Simulation summary

Compound, System, Theory, Remark, new Sn-Si bond length in the product [Å], new H-Si bond length in the product [Å]
clean Si(001)-2×1, "reaction SnH4(g) → SnH3* + H* (dissociative adsorption) at neighbouring atoms of two dimers in one row (bare Si and bare Si), 2.36 nm² cell", r²SCAN+rVV10, "a state with two lone dangling bonds may have a lower, spin-polarized form", 2.57, 1.49